First-principles data

compound	symmetry	case	theory	remark	result
m-ZrO2	-	Sr replacing Zr, total spin moment of 2 μB in the +2 charge state and 1 μB in the +1 charge state, with a metastable structure in the +1 charge state	HISS	the same atoms are lower as another defect; such values missed their lab check	vertical emission energy for recombination of a conduction band electron with the defect in charge state +2 3.73 eV
amorphous indium zinc oxide with an atomic In:Zn ratio of 5:1	-	O atom (bonded to 2 In and 1 Zn; to 3 In and 1 Zn without the defect; 2.73 Å from the defect) at an O vacancy (charge +2; the missing O was bonded to 4 In; nearest metals In at 2.0 Å, In at 2.5 Å, In at 2.9 Å, In at 3.0 Å and Zn at 3.2 Å)	HSE06 on r2SCAN geometries	such values missed their lab check; a learned potential made the glass; includes a lasting rearrangement of the glass	C_Q(¹⁷O) 3.61 MHz
GaAs	-	Be replacing Ga adjacent to N replacing As, charge -1, C3v symmetry, local vibrational mode: the 3rd highest of 4	RPBE at r2SCAN's lattice	-	harmonic mode frequency ω (64-site supercell, Brillouin zone sampled at one point) 379 cm^-1
amorphous HfO2/amorphous Al2O3 heterostructure	-	Hf atom (bonded to 6 O at 2.02 to 2.41 Å; 2.2 Å from the defect's centre; 3.6 Å into the amorphous HfO2 from the interface) at an O vacancy (charge 0; 5.1 Å into the amorphous HfO2 from the interface) in a stack	r2SCAN ΔSCF on HSE06 geometries	atoms' shifts narrowly missed their lab check; one small model of the interface; the frozen core made Hf's shifts 21% too large in test molecules	Hf 4f core-level shift with respect to the mean binding energy in the interior of a-HfO2 without the defect -0.47 eV
reaction AlH3(N(CH3)3)* → AlH3* + N(CH3)3* on Al/Cu-terminated θ-CuAl2(101)	-	-	rev-vdW-DF2	the barrier may be far too high, as the path may not begin at the reactant's lowest pose; it probably has a faster way to split	Al–N distance in the transition state, breaking bond 3.19 Å; imaginary frequency of the transition state (magnitude, rigid slab) 50 cm^-1; Q_ads^TS (Bader, net) -0.38 e; ZPE(TS) − ZPE(reactant state) -0.07 eV
single Au atom adsorbed on clean ZrN(100)	-	-	r2SCAN+rVV10	the program warned about an electronic state	d_min(adatom–Zr) at the saddle point of the lowest-energy hopping path 2.67 Å; height h at the TS of the most favorable hop, above the top atom of the clean surface 2.62 Å; Bader charge at the saddle point for the most favorable hop -0.71 e; magnitude of the adatom's Hirshfeld magnetic moment (spin only) at the easiest hop's transition state 0.00 μ_B
CuAu-I ordered InGaAs2	P-4m2	He migration by the interstitial mechanism, an ordered alloy, path: the lowest for long-range travel within one plane, charge 0	r²SCAN	a rival form or path lies close; not checked against measurements	activation energy for migration under hydrostatic strain, volume change -1.5% 0.495 eV; activation energy for migration under hydrostatic strain, volume change +1.5% 0.469 eV; Em at -2% biaxial (001) in-plane strain 0.496 eV; Em at +2% biaxial (001) in-plane strain 0.458 eV; Em under uniaxial stress along [100] (tetragonal axes) at -1% strain, most favourable orientation 0.473 eV; Em under uniaxial stress along [100] (tetragonal axes) at +1% strain, most favourable orientation 0.464 eV
amorphous In-Ga-Zn oxide (In:Ga:Zn = 1:2:1)	-	Ga atom (bonded to 4 O; 3.42 Å from the defect) at an O vacancy with two H 2.2 and 4.7 Å away (charge +2; as one H on metal and a hydroxyl; the missing O was bonded to 2 In, 1 Ga and 1 Zn; the metals nearest to the vacant site are Zn at 2.0 Å, Ga at 2.1 Å, In at 2.5 Å, In at 2.9 Å and Ga at 3.2 Å)	r²SCAN	such values missed their lab check; a learned potential made the glass	C_Q(⁷¹Ga) 8.6 MHz; asymmetry parameter η of the electric field gradient tensor 0.61